First-principles data

hafnium oxysulfide (P2_13, no. 198), +1.5% uniaxial strain parallel to [001] by PBEsol → E_strain 1.559 meV atom⁻¹, axial stress under uniaxial loading (tensile positive) 2.267 GPa
Pb5HgS6 (lead mercury sulfide) (C2/m, no. 12), (001) plane strained biaxially by +1.6%, remaining dimensions unchanged by r2SCAN → E_strain 4.523 meV atom⁻¹, average of the two in-plane principal stresses (tension taken as positive) 1.743 GPa
sodium chloride (R3m, no. 160), (11-20) plane strained biaxially by +3%, remaining dimensions unchanged by r2SCAN → E_strain 5.099 meV atom⁻¹, average of the two in-plane principal stresses (tension taken as positive) 1.048 GPa
intermetallic Cd6LaSc (P4/mmm, no. 123), under biaxial strain of -0.8% in the (001) plane by PET-OMAD-S (machine-learned potential) → E_strain 0.430 meV atom⁻¹, average of the two in-plane principal stresses (tension taken as positive) -0.375 GPa
PdCuAsO (P4/nmm, no. 129), (001) plane strained biaxially by +1.5%, remaining dimensions unchanged by r2SCAN (remark: doubtful) → E_strain 5.634 meV atom⁻¹
intermetallic TaW7 (P4/mmm, no. 123), under biaxial strain of +2% in the (100) plane by EAM (force field) → E_strain 19.74 meV atom⁻¹, average of the two in-plane principal stresses (tension taken as positive) 9.455 GPa
Zn4SeTe2S (Cm, no. 8), +0.8% uniaxial strain parallel to [001] by MACE-MPA-0 (machine-learned potential) → E_strain 0.294 meV atom⁻¹, axial stress under uniaxial loading (tensile positive) 0.469 GPa
Pt2CoRu5Al8 (I4/mmm), +2% biaxial strain in the (100) plane, other dimensions held by CHGNet 0.3.0 (machine-learned potential) → E_strain 12.96 meV atom⁻¹, average of the two in-plane principal stresses (tension taken as positive) 7.232 GPa
neon (Im-3m, no. 229), under biaxial strain of +3% in the (001) plane by LDA → E_strain -0.168 meV atom⁻¹, average of the two in-plane principal stresses (tension taken as positive) -0.051 GPa
Zr2PbP (zirconium lead phosphide) (P6_3/mmc, no. 194), under biaxial strain of -1.5% in the (10-10) plane by PET-MAD-S 1.6 (machine-learned potential) → E_strain 4.535 meV atom⁻¹, average of the two in-plane principal stresses (tension taken as positive) -2.078 GPa
copper(I) tetracyanoborate (P-43m, no. 215), under biaxial strain of -1% in the (110) plane by PBEsol → E_strain 0.540 meV atom⁻¹, average of the two in-plane principal stresses (tension taken as positive) -0.474 GPa
corundum-type Ti2O3 (R-3c), +3% uniaxial strain along [1-100] by PET-OMat-S (machine-learned potential) → E_strain 5.124 meV atom⁻¹, axial stress under uniaxial loading (tensile positive) 5.289 GPa